Ac3AuO6 (space group P2/m); r²SCAN; incompressibility 114 GPa